Simulation summary

r²SCAN ΔSCF run on C [Fd-3m], As on C's site next to Mg on C's site, charge -1, atom: C with 3 C at 1.47 to 1.52 Å and 1 Mg at 1.82 Å, 1.8 Å from the defect (remark: such values missed their lab check; one k-point can split like atoms by about 0.3 eV) finished: C 1s core-level binding energy shift from the defect-free crystal = -3.76 eV, initial-state term of ΔE_B(C 1s) (defective minus perfect crystal) = -3.68 eV, ΔE_B(C 1s) due to final-state effects (vs. the pristine host) = -0.08 eV
PBEsol on rescaled r²SCAN geometries run on ZrN [Fm-3m], self-supporting film (orientation (110), thickness 1.78 nm), conduction along [1-10] at 300 K, 11 atomic planes thick (remark: not checked against measurements) finished: Sharvin conductance per width G_Sh/W at a Fermi-level offset of -0.2 eV = 18.2 G₀/nm, Sharvin conductance per width G_Sh/W at a Fermi-level offset of -0.1 eV = 18.9 G₀/nm, Sharvin conductance per width G_Sh/W at a Fermi-level offset of +0.1 eV = 20.6 G₀/nm, Sharvin conductance per width G_Sh/W at a Fermi-level offset of +0.2 eV = 19.1 G₀/nm
HSE06 on r²SCAN+rVV10 geometries run on Ti-doped antipolar orthorhombic Pbca Hf0.5Zr0.5O2 with 12.5% of the cation sites occupied by Ti, +2% biaxial strain relative to the polar phase's (001) plane, lowest-energy orientation for this phase, one Hf14Zr14Ti4O64 SQS cell (remark: not checked against measurements) finished: calculated band gap (counting any defect levels) = 4.5 eV
r²SCAN+rVV10 run on uncovered (110) face of molybdenum, surface Mo atom (bonded to 10 Mo, and to O and S of the adsorbate; 0.1 Å above the adsorbate-free surface's top heavy atom; one of 2 alike) beside reacted SO2 (split into 2 × O (on Mo) and S (on Mo)), coverage = 0.89/nm2 (remark: other products may be lower) finished: minimum bond distance r_min(Mo–Mo) = 2.65 angstrom, longest Mo-Mo bond distance = 3.34 angstrom, Mo–O bond length to the adsorbate = 2.06 angstrom, Mo–S bond length to the adsorbate = 2.42 angstrom
harmonic transition-state theory on r²SCAN+rVV10//rev-vdW-DF2 run on the reaction SiH2I2* → SiHI2* + H* on Si-terminated NiSi2(111) precovered with 7.8 CO per nm², 1.15 nm² cell (remark: the same calculation in rev-vdW-DF2 missed its lab check on clean surfaces' barriers; the surface itself rearranges; the layer rearranges into a lower form than its reference; the layer has a lower arrangement that the search missed; counts from the reactant's rearranged layer; the top may be too high, as its layer is in a higher form than the reactant's; the layer is metastable) finished: log10 of the forward rate coefficient in s⁻¹ at 200 °C = 1.9, log10 of the forward rate coefficient in s⁻¹ at 300 °C = 3.7, log10 of the forward rate coefficient in s⁻¹ at 400 °C = 5.0
harmonic transition-state theory on r²SCAN+rVV10//rev-vdW-DF2 run on reaction Ti(N(CH3)2)2Cl2* → Ti(CH3NCH2)(N(CH3)2)Cl2* + H* on Al-terminated Al3Ti(110) precovered with 5.0 C2H5 per nm², lateral cell area: 1.4 nm² (remark: the same calculation in rev-vdW-DF2 missed its lab check on clean surfaces' barriers; the barrier may be too high, as the path starts above the reactants' lowest state; the program warned about an electronic state; the layer rearranges into a higher form than its reference, and a lower one may exist; may be too fast, as any rise to the separated fragments isn't counted) finished: log10 of the forward rate coefficient in s⁻¹ at 200 °C = -7.2, log10 of the forward rate coefficient in s⁻¹ at 300 °C = -3.5, log10 of the forward rate coefficient in s⁻¹ at 400 °C = -1.0, log10(reaction probability per collision from the gas) at 300 °C, site blocking by the layer ignored = -17.1
r2SCAN run on amorphous In-Zn-O with In:Zn = 2:1, O atom (of a hydroxyl; neighbours In at 2.14 Å (which has 5 O), In at 2.24 Å (6 O); H at 0.992 Å; 0.99 Å from the defect) at two interstitial H from a split H2 (charge 0; as one H on metal and a hydroxyl; the metals nearest to either H are Zn at 1.6 Å, Zn at 1.7 Å, In at 2.6 Å, Zn at 2.6 Å and In at 2.6 Å) (remark: such values missed their lab check; a learned potential made the glass; the sign means little, as η is near 1) finished: ¹⁷O QCC (C_Q) = 4.96 MHz, asymmetry η_Q of the quadrupole coupling tensor = 0.79
ωB97M-V/SMD//B3LYP-D4 run on fourth transition state in the aqueous cleavage of the Si-N bond of Si(NH2)3-NHSiF3 (a cluster model of silicon nitride) by HF with H3O⁺, 3 further explicit waters, etchant at 1 mol/L, its parts already together, associative path; at this point: 4 H transfers finished: WBI(Si–N_leaving) = 0.59, partial charge on the central Si from IAO population analysis = 1.77 e, charge of the departing N atom in the intrinsic atomic orbital basis = -1.21 e
HSE06 run on O vacancy in the vicinity of the a-In2O3/a-HfO2 interface, layer: amorphous HfO2, distance from interface 1: 5.4 Å, bonded atoms: 2 Hf (remark: one site in one model) finished: net spin polarization N↑ − N↓ in charge state +1 = 1 μB, minimum Hf–Hf distance across the vacancy (q = +1) = 3.67 angstrom, largest atomic Hirshfeld spin population, on Hf, charge state +1 = 0.53 μB
r2SCAN run on MoS2, primary Mo recoil, 2H polytype, bonded to 6 S, 150-atom supercell at 0 K, r2SCAN+rVV10 lattice, recoil along [-1 0.73 0.27 -0.02], 55° off a bond direction, passing 0.8 Å from the Mo atom 3.1 Å ahead, single trajectory at 42.8 eV recoil (remark: not checked against measurements; run without spin, though a magnetic state lies lower) finished: stored energy of the relaxed damage = 9.20 eV
rev-vdW-DF2 run on Nb_2 cluster on the clean InP(110) surface, putative ground state, reactive adsorption included (remark: the same calculation in r2SCAN+rVV10 missed its lab check; an atom lies within the surface; the lowest form lies wholly beneath the top layer; it reacts with the surface, and a lower structure may well be missing) finished: formation energy per metal atom (reference: bulk metal) = 0.68 eV
PBE0-D3(BJ)/SMD//B3LYP-D4 with 12 explicit outer waters run on the aqueous equilibrium [Sn(C3H2O4)(H2O)2] + C3H2O4²⁻ ⇌ [Sn(C3H2O4)2]²⁻ + 2 H2O, ligand, in any protonation state: malonate (remark: the same calculation in ωB97M-V/SMD missed its lab check; the method's mean absolute error on like measurements is 3.3 log units) finished: lg K for complex formation at 25 °C = 3.0
r²SCAN+rVV10 run on clean SrO-terminated tetragonal SrTiO3(001) surface after substitution of 7.4 O nm⁻² by 2 F each, A = 1.21 nm² per surface cell (remark: a rebuilt layer, which a real surface needn't reach) finished: mean Bader charge per added fluorine atom bonded to 3 Sr = -0.86 e, mean bonded F-Sr interatomic distance, added F attached to 3 Sr = 2.473 angstrom
LAK on r²SCAN geometries run on non-crystalline In–Ga–Zn oxide with [In]:[Ga]:[Zn] = 5:1:3, O atom (bonded to 4 In and 1 Zn; 3.16 Å from the defect) at an O vacancy holding two H (charge +2; as one H on metal and a hydroxyl; the missing O was bonded to 2 In and 2 Zn; nearest metals In at 1.9 Å, Zn at 2.1 Å, Zn at 2.2 Å, In at 2.6 Å and Zn at 3.7 Å) (remark: such values missed their lab check; a learned potential made the glass) finished: ¹⁷O QCC (C_Q) = -2.12 MHz
rev-vdW-DF2 run on Ir(CH2CHCHCH2)(ads) → Ir(ads) + CH2CHCHCH2(ads) on Ir(100) (remark: this method missed its lab check) finished: energy barrier for the surface reaction from the adsorbed initial state = 0.95 eV
RPBE on r²SCAN geometries run on interstitial Zn in amorphous Ta40W35Si25, largest-void insertion with ionic relaxation, mean of the per-site values (remark: not checked against measurements; a learned potential made the glass; the glass settled further at some sites) finished: dissolution energy relative to bulk Zn = 0.91 eV